[hybrid DFT (HSE06)] model 4 of a 4H-SiC slab with SiO2-covered polar surfaces, C atom (bonded to 1 C at 1.65 Å and 3 Si at 1.89 to 2.00 Å; 2.1 Å from the defect's centre; 1.3 Å into the 4H-SiC from the interface at the Si face (0001) of 4H-SiC) at a regular C-C bond with added 2 F (charge -2; 0.2 Å into the amorphous SiO2 from the interface at the Si face (0001) of 4H-SiC) in a stack (remark: one small model of the interface; the passivant doesn't stay bonded at the defect): C IAO charge (ground state) = -0.79 e
[r2SCAN+rVV10//rev-vdW-DF2] the reaction Ru(CH3NC(CH3)NCH2)(Me-amd)* → Ru(Me-amd)* + CH3NC(CH3)NCH2* on Ru(10-15), Me-amd: N,N'-dimethylacetamidinate (remark: this method puts whole depositions too far uphill): surface reaction energy ΔE, each adsorbate in its own cell = -0.38 eV
[rev-vdW-DF2] fully OH-capped 4H-SiC(0001) surface, one OH per topmost Si, ordered monolayer of the aminosilane C15H36N2Si (O-H* + R-SiMe2(NMe2) → O-SiMe2R* + HNMe2, R = 11-aminoundecyl), 1-molecule cell, 2.44 molecules/nm² (remark: this kind of calculation missed its lab check; on the hexagonally stacked one of this polytype's two terraces; such changes were mostly too negative; the uncoated slab has two close forms, which differ in work function): work function change upon coating (vacuum level shift, no band bending) = 0.59 eV
[r2SCAN on HSE06 geometries] zircon (ZrSiO4), hydrogen–hydrogen defect pair (H(i)–H(i)), charge -1, spin 1/2, about C1 symmetry, nucleus: Si with 4 O at 1.61 to 1.64 Å, 3.69 Å from the atom with the most spin (remark: this charge is never the stable one; the isotropic part lacks core polarization): isotropic part of the ²⁹Si hyperfine tensor = -2.25 MHz, b(²⁹Si) (A∥ = a + 2b) = -0.59 MHz
[r2SCAN on HSE06 geometries] wurtzite aluminum nitride, substitutional rhenium on the aluminum site (Re(Al)), S = 5/2 center, net charge -1, symmetry ~C3v: combined contribution of all aluminum atoms to the net spin magnetisation = 0.50 electrons, combined contribution of all nitrogen atoms to the net spin magnetisation = 1.14 electrons, combined contribution of all rhenium atoms to the net spin magnetisation = 3.36 electrons
[DFT (PBEsol)] cubic iridium (Ir) (space group Fm-3m, #225), step running along the [1-12] direction on the (110) facet, unreconstructed monolayer-high step modeled by a (7 5 -1) vicinal slab with 6.6 Å terraces, site-averaged over Ir having 11 neighbors within a radius of 3.25 Å: displacement u_⊥ from the bulk lattice site (normal to the vicinal plane, positive outwards) = 0.04 angstrom, mean bond strain with respect to the bulk crystal = -0.4 %, centroid of the occupied d-projected DOS with respect to E_F = -3.70 eV
[harmonic transition-state theory on rev-vdW-DF2] the reaction MoHCp(CO)3* → MoCp(CO)3* + H* on Mo(110) precovered with 9.1 CO per nm², 1.75 nm² cell (remark: this method missed its lab check on clean surfaces' barriers; may be too fast, as any rise to the separated fragments isn't counted): base-10 logarithm of the forward reaction rate constant in s⁻¹ at 200 °C = 12.2, base-10 logarithm of the forward reaction rate constant in s⁻¹ at 300 °C = 12.4, base-10 logarithm of the forward reaction rate constant in s⁻¹ at 400 °C = 12.5
[HISS] As vacancy carrying 2 added F near the interface of an Al2O3 layer on As-terminated In0.5Ga0.5As(001), 1.1 Å deep in In0.5Ga0.5As, interface 1, top As-terminated In0.5Ga0.5As(001)/Al2O3 interface (remark: one site in one model; shallow levels aren't counted): thermodynamically stable charge state for all Fermi levels in the In0.5Ga0.5As gap = 1 e